SbVTe4 (Pmn21), -1% biaxial strain in the (001) plane; vdW-DF-C09; computed energy gap: 0.0 eV
RuCuAl<sub>2</sub> (Cmme), +1.2% axial strain in the [100] direction; WC; computed energy gap: 0.0 eV